Relaxed structures from a DFT study of Ge on Si's site near the interface of SiO2 on Si0.75Ge0.25(001) strained to Si

They can include metastable forms and reference structures, such as a clean host or a free molecule. Learned potentials proposed many of the starting structures, and made any amorphous part.

A periodic cell (Ge21H6O69Si112, charge -1, net moment 1 μB), relaxed in HSE06:
208
Lattice="10.8886 0 0 0 10.8886 0 0.5327 0.1803 30.2467" pbc="T T T"
O 2.833 8.195 0.172
O 8.336 2.717 0.272
Si 1.676 7.103 0.624
Si 1.311 1.276 0.737
Si 4.43 4.129 0.653
Si 3.951 9.311 0.668
Si 7.266 1.573 0.793
Si 7.482 7.385 0.806
Si 9.167 9.113 0.781
Si 9.452 3.778 0.87
Si 2.839 5.423 1.865
Si 2.841 0.03 2
Si 8.343 5.524 2.002
Si 0.113 8.204 1.992
Si 5.598 8.205 1.971
Si 5.696 2.777 2.073
Si 8.306 10.854 2.119
Si 0.064 2.602 2.191
Si 4.226 1.412 3.338
Si 1.525 4.067 3.323
Si 4.217 6.785 3.281
Si 7.016 4.154 3.419
Si 9.717 6.813 3.398
Si 1.487 9.549 3.368
Si 6.87 9.552 3.427
Si 9.623 1.286 3.539
Si 2.891 2.765 4.714
Si 2.887 8.173 4.665
Si 8.314 8.192 4.712
Si 8.323 2.763 4.788
Ge 0.155 5.403 4.765
Ge 5.543 5.449 4.758
Ge 5.516 10.912 4.797
Ge 0.133 10.82 4.854
Ge 1.551 6.834 6.139
Si 4.161 9.5 6.15
Ge 1.534 1.404 6.159
Ge 6.942 1.416 6.185
Si 4.197 4.079 6.166
Si 9.671 4.058 6.189
Ge 6.961 6.85 6.155
Si 9.614 9.475 6.199
Si 5.549 2.76 7.55
Si 2.878 5.44 7.544
Si 8.313 5.425 7.52
Si 5.545 8.197 7.529
Si 11.005 8.151 7.527
Si 2.853 10.868 7.531
Si 8.299 10.881 7.545
Si 11.016 2.727 7.559
Si 4.186 1.383 8.865
Si 9.636 1.374 8.909
Si 1.52 4.066 8.89
Si 6.958 4.081 8.891
Si 4.204 6.836 8.904
Si 9.651 6.795 8.875
Si 1.484 9.508 8.876
Si 6.923 9.533 8.89
Si 8.297 8.161 10.206
Si 2.882 2.736 10.258
Si 8.3 2.746 10.279
Ge 5.57 5.433 10.276
Ge 11.001 5.401 10.259
Si 2.849 8.201 10.261
Ge 5.523 10.906 10.259
Ge 10.99 10.852 10.279
Si 9.591 9.467 11.634
Ge 1.53 1.368 11.665
Ge 6.891 1.418 11.696
Si 4.214 4.062 11.68
Si 9.651 4.062 11.691
Ge 1.513 6.794 11.666
Ge 6.973 6.834 11.683
Si 4.155 9.568 11.671
Si 11.03 2.718 13.025
Si 10.929 8.108 12.993
Si 5.542 8.236 12.977
Si 8.223 10.813 12.968
Si 5.52 2.778 13.145
Si 2.908 5.422 13.05
Si 8.329 5.427 13.075
Si 2.852 10.899 13.12
Si 9.605 1.284 14.225
Si 4.258 6.883 14.349
Si 1.414 9.433 14.303
Si 1.547 4.053 14.385
Si 6.865 9.528 14.405
Si 4.168 1.42 14.546
Si 6.967 4.129 14.472
Si 9.633 6.804 14.472
Si 10.882 10.749 15.567
Si 8.363 2.644 15.66
Si 2.801 8.154 15.681
Ge 11.08 5.414 15.783
Ge 5.757 5.73 15.814
Si 8.248 8.216 15.773
Si 3.003 2.971 15.928
Ge 5.568 10.918 15.888
O 1.04 0.865 16.331
Si 10.053 3.623 16.938
Si 7.291 1.173 17.127
Si 4.194 4.599 17.062
Si 1.805 6.572 17.096
Si 3.955 9.601 17.081
Si 9.39 9.755 17.057
Si 0.783 2.019 17.432
O 2.29 2.629 17.426
Ge 6.926 7.168 17.469
O 3.016 5.604 17.629
O 8.357 10.912 17.623
H 3.026 10.517 17.797
O 5.013 3.992 18.336
H 9.594 3.998 18.288
O 6.812 2.043 18.428
O 1.095 7.221 18.411
O 9.977 8.964 18.374
Si 5.336 8.55 18.597
O 11.179 1.278 18.784
Si 6.307 3.421 19.104
Si 10.622 7.684 19.132
O 7.522 4.5 19.201
O 9.589 6.424 19.167
Si 8.005 6.055 19.36
O 5.942 9.834 19.447
O 4.76 7.529 19.76
Si 10.887 1.273 20.362
O 5.806 3.1 20.595
O 11.025 8.169 20.623
O 9.3 1.203 20.727
O 0.62 2.63 20.946
O 7.756 6.438 20.935
Si 5.626 10.407 20.928
O 4.615 0.775 20.954
O 0.668 10.806 20.962
O 3.217 2.957 21.216
Si 4.672 2.321 21.429
Si 4.572 7.674 21.363
Si 10.906 9.459 21.585
O 7.01 10.915 21.564
O 1.588 4.978 21.65
O 3.052 7.266 21.72
Si 8.567 0.265 21.835
Si 1.763 3.358 21.807
O 4.924 9.207 21.768
O 9.326 9.727 21.84
O 5.544 6.7 22.203
Si 7.06 6.176 22.377
Si 2.327 6.092 22.557
O 7.101 4.596 22.758
O 5.137 2.448 22.98
O 0.757 9.182 22.983
O 8.715 0.962 23.276
O 1.538 2.841 23.316
O 3.463 5.272 23.365
O 1.332 6.729 23.648
O 7.744 6.999 23.595
Ge 6.229 3.515 23.809
H 1.991 3.259 24.053
Si 0.67 8.103 24.176
O 10.034 7.791 24.527
Si 8.133 1.178 24.758
O 7.255 2.534 24.788
O 5.355 4.489 24.943
Si 3.901 5.175 24.906
Si 8.602 7.23 24.95
O 7.24 10.77 25.178
O 1.404 8.674 25.475
O 2.752 4.235 25.565
O 3.986 6.634 25.57
O 9.393 1.407 25.741
O 8.762 5.815 25.733
O 7.953 8.341 25.939
O 5.449 8.838 25.981
H 2.837 10.649 26.112
Si 6.899 9.547 26.193
O 0.781 2.705 26.413
Si 4.529 7.686 26.675
Si 2.147 9.478 26.665
Si 10.179 2.237 26.879
Si 2.053 3.586 26.872
O 9.357 3.607 27.19
Si 8.988 5.19 27.214
O 3.246 8.447 27.301
O 3.143 2.639 27.582
O 5.328 4.143 27.666
O 6.931 10.191 27.681
O 5.379 6.822 27.757
O 1.065 9.975 27.757
O 1.644 4.791 27.85
O 10.204 6.018 27.919
O 5.372 1.445 28.007
O 7.614 5.391 28.03
O 10.356 1.206 28.117
Si 4.589 2.83 28.277
Si 6.035 5.451 28.333
Si 6.165 0.24 28.761
Si 0.588 5.541 28.815
Si 11.034 10.786 28.814
O 9.939 9.772 29.446
O 1.389 6.742 29.536
H 7.734 7.318 29.619
O 5.125 10.2 29.576
O 7.232 0.956 29.726
O 4.429 3.149 29.852
O 10.907 4.476 29.871
O 5.791 5.373 29.935
H 2.395 2.416 30.025
O 1.013 0.365 30.082

A periodic cell (Ge41H12O138Si225), relaxed in HSE06:
416
Lattice="10.8886 10.8886 0 -10.8886 10.8886 0 0.5327 0.1803 30.2467" pbc="T T T"
O -8.069 8.186 0.174
O 2.827 8.193 0.178
O -2.552 2.708 0.276
O -2.562 13.594 0.273
Si 1.67 7.097 0.611
Si -6.947 9.305 0.646
Si 3.948 9.313 0.649
Si -6.472 15.012 0.63
Si 4.422 15.009 0.642
Si 1.661 17.98 0.608
Si -9.598 12.152 0.717
Si 1.295 12.152 0.718
Si -3.423 7.372 0.786
Si -1.733 9.107 0.762
Si -3.636 12.447 0.775
Si 7.26 12.45 0.776
Si -1.443 14.662 0.849
Si -3.424 18.258 0.783
Si -1.733 19.991 0.759
Si -1.437 3.776 0.856
Si 2.834 5.419 1.857
Si 2.831 16.306 1.857
Si -2.56 5.517 1.991
Si -5.299 8.196 1.957
Si 0.102 8.2 1.977
Si 5.593 8.198 1.958
Si -8.061 10.913 1.983
Si 2.831 10.916 1.988
Si -2.562 16.404 1.988
Si 0.1 19.086 1.978
Si -2.589 10.848 2.107
Si 8.304 10.846 2.106
Si 5.687 13.649 2.06
Si -5.208 13.653 2.053
Si 0.067 2.604 2.183
Si 0.064 13.492 2.177
Si 1.52 4.067 3.317
Si -6.679 6.776 3.268
Si 4.212 6.778 3.268
Si -6.675 12.291 3.323
Si 4.217 12.291 3.329
Si 1.517 14.953 3.316
Si -3.888 4.143 3.404
Si -1.181 6.805 3.384
Si -9.413 9.543 3.352
Si -4.027 9.547 3.413
Si 1.477 9.545 3.353
Si 6.865 9.548 3.413
Si -3.891 15.03 3.4
Si -1.183 17.691 3.383
Si -1.266 12.171 3.519
Si 9.624 12.169 3.521
Si -8.013 8.168 4.665
Si -2.585 8.185 4.717
Si 2.877 8.168 4.665
Si -8.007 13.644 4.717
Si 2.881 13.645 4.718
Ge -5.348 16.336 4.746
Ge 5.54 16.335 4.747
Si -2.584 19.072 4.717
Si -2.572 2.753 4.784
Ge 0.154 5.407 4.756
Ge 0.13 10.821 4.839
Ge -5.374 10.913 4.784
Ge 5.517 10.912 4.787
Si -2.574 13.642 4.782
Ge 0.153 16.294 4.756
Ge 0.131 21.708 4.841
Ge -3.94 6.837 6.149
Ge 1.541 6.827 6.135
Si -6.726 9.503 6.135
Si 4.163 9.503 6.136
Ge -3.941 17.725 6.149
Ge 1.541 17.714 6.134
Si -1.216 4.059 6.172
Si -1.271 9.479 6.189
Ge -9.366 12.28 6.154
Ge -3.955 12.295 6.177
Ge 1.522 12.28 6.154
Ge 6.935 12.295 6.179
Si -1.218 14.947 6.172
Si -6.69 14.967 6.154
Si 4.198 14.968 6.155
Si -1.271 20.366 6.19
Si -2.575 5.425 7.518
Si 2.878 5.442 7.544
Si -5.343 8.198 7.527
Si 0.118 8.153 7.529
Si 5.546 8.197 7.528
Si -8.035 10.869 7.531
Si -2.59 10.882 7.546
Si 2.853 10.869 7.531
Si 8.3 10.882 7.547
Si -5.337 13.648 7.548
Si 5.552 13.648 7.549
Si -2.575 16.313 7.518
Si 2.878 16.331 7.544
Si 0.119 19.041 7.53
Si 0.128 2.728 7.557
Si 0.127 13.616 7.557
Si 1.52 4.067 8.89
Si -1.236 6.793 8.875
Si 4.206 6.834 8.906
Si -3.967 9.533 8.891
Si 1.484 9.51 8.88
Si 6.922 9.532 8.89
Si -6.701 12.272 8.864
Si -1.251 12.262 8.911
Si 4.187 12.272 8.864
Si 9.639 12.262 8.912
Si -3.931 14.969 8.892
Si 1.519 14.955 8.89
Si 6.958 14.97 8.892
Si -1.236 17.681 8.875
Si 4.206 17.724 8.906
Si 1.485 20.398 8.88
Si -2.591 8.159 10.217
Si -2.591 19.048 10.217
Ge 0.122 5.409 10.264
Si 2.849 8.198 10.275
Ge -5.358 10.915 10.264
Ge 0.112 10.861 10.283
Ge 5.53 10.915 10.263
Si -8.004 13.625 10.267
Si -2.59 13.633 10.293
Si 2.884 13.624 10.267
Si 8.3 13.635 10.292
Ge -5.308 16.33 10.28
Ge 0.121 16.297 10.265
Ge 5.581 16.332 10.28
Si 2.85 19.088 10.276
Ge 0.114 21.75 10.283
Si -1.288 9.475 11.633
Si 9.603 9.476 11.631
Si -1.23 4.069 11.692
Ge -3.911 6.832 11.694
Ge 1.513 6.793 11.679
Si -6.723 9.573 11.671
Si 4.164 9.572 11.669
Ge -9.353 12.257 11.673
Ge -3.998 12.306 11.707
Ge 1.534 12.256 11.672
Ge 6.891 12.307 11.704
Si -6.665 14.958 11.678
Si -1.232 14.956 11.691
Si 4.223 14.958 11.677
Ge -3.912 17.72 11.692
Ge 1.515 17.681 11.677
Si 0.15 2.721 13.034
Si 0.046 8.115 13.007
Si -5.338 8.241 12.988
Si 5.548 8.239 12.985
Si -2.658 10.818 12.98
Si 8.233 10.821 12.975
Si 0.147 13.608 13.033
Si 0.049 19.004 13.005
Si -2.551 5.43 13.088
Si 2.918 5.425 13.062
Si -8.026 10.904 13.128
Si 2.859 10.902 13.127
Si -2.552 16.318 13.087
Si 2.918 16.313 13.062
Si -5.361 13.677 13.16
Si 5.529 13.676 13.157
Si -1.277 12.178 14.236
Si 9.615 12.179 14.234
Si 1.423 9.44 14.314
Si 1.427 20.328 14.311
Si 1.557 4.051 14.396
Si 4.261 6.889 14.359
Si -4.013 9.53 14.417
Si 6.877 9.53 14.406
Si 1.553 14.938 14.393
Si 4.265 17.776 14.357
Si -1.249 6.808 14.485
Si -3.914 15.025 14.489
Si 6.977 15.021 14.486
Si -1.247 17.694 14.482
Si -6.714 12.312 14.557
Si 4.173 12.311 14.551
Si 0.007 10.762 15.583
Si 10.901 10.763 15.578
Si 2.807 8.16 15.697
Si -2.514 13.538 15.676
Si 8.377 13.536 15.677
Si 2.812 19.049 15.693
Ge 0.205 5.416 15.79
Ge -5.117 5.743 15.827
Ge 5.767 5.748 15.83
Si -2.632 8.219 15.797
Si 8.259 8.222 15.785
Ge 0.204 16.303 15.79
Si 3.013 2.974 15.947
Ge -5.309 10.922 15.898
Ge 5.579 10.918 15.885
Si 3.009 13.859 15.939
O 1.064 0.894 16.309
O 1.057 11.785 16.312
Si -0.818 3.628 16.951
Si -0.823 14.518 16.954
Si 4.203 4.61 17.076
Si 1.808 6.577 17.109
Si -6.923 9.61 17.091
Si 3.964 9.616 17.084
Si -1.486 9.762 17.076
Si 9.409 9.761 17.067
Si -3.591 12.068 17.139
Si 7.297 12.056 17.127
Si 4.203 15.492 17.065
Si 1.814 17.464 17.1
Si 0.798 2.022 17.441
O 2.305 2.634 17.443
Si 0.796 12.913 17.444
O 2.304 13.524 17.439
Ge -3.953 7.171 17.496
Ge 6.933 7.189 17.486
O 3.02 5.611 17.636
O -2.522 10.92 17.629
O 8.366 10.912 17.621
O 3.024 16.496 17.628
H -7.858 10.533 17.788
H 3.031 10.546 17.776
H -1.267 4.011 18.301
O -5.867 14.889 18.343
H -1.286 14.899 18.3
O 5.02 14.874 18.329
O 1.089 7.222 18.417
O -0.906 8.968 18.388
O -4.072 12.941 18.431
O 6.803 12.916 18.421
O 1.102 18.114 18.409
O -0.897 19.858 18.379
Si -5.547 8.558 18.611
Si 5.336 8.575 18.612
O 0.293 1.254 18.771
O 0.298 12.145 18.776
Si -4.573 14.319 19.113
Si 6.315 14.302 19.094
Si -0.255 18.576 19.14
O -3.347 4.479 19.152
O -1.303 6.431 19.191
Si -0.265 7.687 19.152
O -3.357 15.397 19.192
O -1.292 17.32 19.166
Si -2.878 6.028 19.384
O -4.94 9.846 19.447
Si -2.875 16.95 19.368
O 5.926 9.866 19.456
O -6.125 7.539 19.768
O 4.757 7.546 19.759
Si 0.01 1.267 20.356
Si 0.02 12.162 20.361
O 0.146 8.174 20.637
O -5.071 13.998 20.602
O 5.829 14.001 20.587
O 0.157 19.058 20.626
O -1.566 12.108 20.732
O 9.312 12.087 20.726
O 0.632 2.636 20.91
Si -5.254 10.421 20.932
O -6.268 11.674 20.949
O 0.663 13.524 20.908
O -3.132 17.33 20.937
O -3.136 6.327 20.971
Si 5.631 10.421 20.953
O -10.203 10.808 20.961
O 0.684 10.809 20.967
O 4.638 11.688 21.014
O -7.665 13.859 21.203
O 3.25 13.872 21.247
Si -6.311 7.686 21.375
Si 4.568 7.682 21.366
Si -6.214 13.219 21.429
Si 4.707 13.243 21.457
O 1.587 4.986 21.633
Si 0.026 9.468 21.596
O -3.866 10.934 21.552
O 7.029 10.901 21.573
Si 0.037 20.349 21.588
O 3.046 7.276 21.716
O 1.596 15.876 21.651
O 3.058 18.167 21.731
Si 1.765 3.366 21.786
O -5.952 9.22 21.772
O 4.925 9.212 21.776
O -1.556 9.739 21.837
O 9.346 9.723 21.838
Si 8.584 11.148 21.839
Si -2.311 11.168 21.833
Si 1.779 14.257 21.804
O -5.341 6.711 22.21
O 5.537 6.697 22.193
Si -3.855 6.124 22.413
Si -3.835 17.067 22.378
Si 2.321 6.097 22.548
Si 2.339 16.984 22.563
O -3.789 15.489 22.764
O -3.909 4.567 22.87
O 0.754 9.191 22.999
O -5.756 13.343 22.982
O 5.213 13.427 22.984
O 0.773 20.069 22.987
O 1.529 2.842 23.29
O 8.735 11.837 23.283
O -2.173 11.861 23.277
O 1.518 13.727 23.302
O 3.457 5.277 23.356
O 3.476 16.158 23.361
O 1.324 6.729 23.64
O -3.14 6.959 23.602
O -3.159 17.901 23.59
O 1.348 17.616 23.662
Ge -4.665 14.409 23.812
Si 6.202 14.395 23.825
H 1.984 3.253 24.029
H 1.961 14.137 24.05
Si 0.665 8.099 24.18
Si 0.672 18.987 24.175
O -0.859 7.785 24.532
O -0.853 18.666 24.51
Si 8.091 12.103 24.73
O 7.209 13.455 24.662
Si -2.768 12.064 24.755
O -3.645 13.42 24.793
Si 3.891 5.177 24.897
O 5.332 15.238 24.896
O -5.543 15.384 24.944
Si 3.922 16.011 24.893
Si -2.294 18.137 24.937
Si -2.286 7.216 24.953
O -3.657 10.761 25.164
O 7.185 10.819 25.168
O 1.397 8.659 25.486
O 1.385 19.564 25.483
O 2.739 4.231 25.55
O 3.969 6.633 25.57
O 2.743 15.108 25.552
O 4.061 17.457 25.576
O -2.123 5.807 25.748
O 9.322 12.347 25.745
O -2.156 16.727 25.738
O -1.514 12.285 25.751
O -2.945 8.329 25.935
O 7.958 8.388 25.904
O -5.448 8.827 25.973
O 5.441 8.837 25.964
H -8.036 10.628 26.13
H 2.82 10.653 26.104
Si -3.998 9.537 26.176
Si 6.881 9.57 26.163
O 0.761 2.699 26.397
O 0.771 13.581 26.407
Si -6.347 7.661 26.668
Si 4.523 7.689 26.664
Si -8.736 9.457 26.668
Si 2.142 9.478 26.662
Si 2.035 3.58 26.849
Si -0.73 2.241 26.874
Si -0.722 13.124 26.873
Si 2.041 14.466 26.856
O -1.526 3.613 27.233
Si -1.903 5.193 27.229
O -1.535 14.501 27.179
Si -1.916 16.082 27.204
O -7.649 8.4 27.284
O 3.249 8.457 27.305
O -7.765 13.522 27.568
O 3.132 13.527 27.579
O 5.376 6.825 27.748
O -3.968 10.186 27.666
O 6.918 10.194 27.664
O -5.579 15.03 27.661
O 5.314 15.045 27.666
O 1.628 4.782 27.834
O -5.498 6.836 27.784
O 1.063 9.976 27.763
O 1.631 15.674 27.833
O 1.087 20.845 27.781
O -0.696 6.032 27.938
O -0.702 16.91 27.916
O -3.277 5.387 28.048
O -5.532 12.333 28.002
O 5.37 12.346 28.002
O -3.285 16.267 28.036
O -0.542 12.1 28.123
O 10.349 12.071 28.091
Si -6.321 13.716 28.26
Si 4.577 13.726 28.264
Si -4.866 16.338 28.319
Si 6.034 16.344 28.34
Si -4.736 11.123 28.739
Si 6.158 11.133 28.74
Si 0.586 5.538 28.803
Si 0.129 10.782 28.805
Si 11.022 10.769 28.8
Si 0.576 16.424 28.793
O -0.97 9.762 29.432
O 9.922 9.75 29.427
O 1.396 6.734 29.525
O 1.378 17.62 29.526
H -3.168 7.311 29.599
O -5.777 10.194 29.56
O 5.117 10.208 29.566
H -3.171 18.194 29.597
O -3.67 11.831 29.715
O 7.23 11.836 29.714
O -6.487 14.035 29.839
O 4.41 14.038 29.845
O 0.027 4.478 29.873
O 0.011 15.359 29.857
O -5.113 16.26 29.926
O 5.792 16.255 29.946
H 2.377 2.384 29.99
H 2.382 13.273 29.992
O -9.93 11.242 30.1
O 0.974 11.234 30.101
